Computed values

Formula & Space group & System & Theory & Remark & Total spin moment m$_{s}$ of the cell [μB] & Largest single-site spin moment (m$_{max}$) [μB] \\
\hline
magnesium hexafluorotitanate & Fm$\bar{3}$m, No. 225 & indium at the magnesium position (InMg), 1 in 4 & PBEsol & - & 1 & 0.238 \\
Bi$_{2}$MnO$_{6}$Pd & R3, No. 146 & iron at the manganese position (FeMn), 1 in 4 & WC & not the ground state; doubtful: the moment doesn't fit the electron count, so bands are partly filled on this k-mesh & 10.33 & 3.214 \\